First-principles data

Task: estimate the r2SCAN meta-GGA result for a Zn atom (bonded to 4 O; 3.98 Å from the defect) at an O vacancy holding two H (charge 0; as two H on metals; the missing O was bonded to 2 Ga and 1 Zn; nearest metals Ga at 1.7 Å, Ga at 1.9 Å, Zn at 2.0 Å, Zn at 3.8 Å and In at 3.9 Å) in amorphous InGaZnO₄ (a-InGaZnO₄) (remark: such values missed their lab check; a learned potential made the glass).
Answer: zinc-67 quadrupolar coupling C_Q -12.0 MHz and η_Q 0.36

Q: What does r²SCAN+rVV10 give for the reaction [C5H9O2]* + HfCl4 → Cl* + [C5H9O2]HfCl3 at a full inhibitor layer of pivalic acid (bound by tBuCOOH + OH* → C5H9O2* + H2O; 2.8 per nm²) on amorphous SiO₂ surface bearing 4.1 OH groups per nm² (surface cell area 1.45 nm²) (remark: one patch of a glass that a learned potential made; the slab has a lower form)?
A: The d_TS(Hf–O), reacting atoms is 3.72 angstrom, the d_TS(Cl–Si), reacting atoms is 2.73 angstrom, the d_TS(Hf–Cl), reacting atoms is 2.48 angstrom and the d_TS(O–Si), reacting atoms is 1.74 angstrom.